According to hybrid DFT (HSE06), the neutral V$_\text{Zn}$ defect in Zn$_3$Pt (space group Pm$\bar{3}$m, No. 221) (cell size N$_{atoms}$ = 32) has a D(E) averaged from about 0.4 eV below to about 0.4 eV above E$_F$ of 0.258 states/eV per atom.
According to DFT (PBEsol), the Zn$_\text{Ga}$ defect in langasite-type Ba$_3$Ga$_3$Si$_2$TaO$_{14}$ (1 in every 6 substituted) has a total spin magnetic moment of the cell of 1 Bohr magnetons and a maximum site-projected spin moment of 0.162 Bohr magnetons.
At the hybrid DFT (HSE06) level, the (010) surface of MgPd3P (space group P21/m) (3.9 Å film) shows a calculated band gap of 0.0 eV.
At the r²SCAN+rVV10 level, CoRu$_4$Mo (space group P$\bar{6}$m2, No. 187) shows a D(E) averaged from about 0.2 eV below to about 0.2 eV above E$_F$ of 0.883 states/eV per atom, a spin polarization near E$_F$ of -2.38 % and a maximum site-projected spin moment of 1.813 Bohr magnetons.
According to optB88-vdW, Al$_4$RhYGe$_2$ (space group R$\bar{3}$m, No. 166) has a D(E) averaged from about 0.2 eV below to about 0.2 eV above E$_F$ of 0.253 states/eV per atom.
According to DFT (r2SCAN), a (010)-oriented film of V$_2$Ti$_3$C$_5$ (~8 Å thick, outermost Ti replaced by Cr) has a net magnetic moment μ of 0.2 μB/atom.
At the rev-vdW-DF2 level, the Pb$_\text{Al}$ defect (11-fold site) in δ-Al$_3$Pd$_2$ (space group P$\bar{3}$m1, No. 164) (1 in every 27 substituted) shows a D(E) averaged from about 0.4 eV below to about 0.4 eV above E$_F$ of 0.240 states/eV per atom.
At the WC level, Al$_3$Cu$_2$RhSc$_3$ (space group P$\bar{6}$2m, No. 189) shows a D(E) averaged from about 0.4 eV below to about 0.4 eV above E$_F$ of 0.734 states/eV per atom.